Within optB88-vdW//rev-vdW-DF2, the splitting of adsorbed SiBrCl₂ into adsorbed SiCl₂ and one bromine adatom on the silicon-terminated (210) face of TiSi (axis lengths b < c < a) (remark: not checked against measurements) is found to have a surface reaction energy ΔE, each adsorbate in its own cell of -0.12 eV.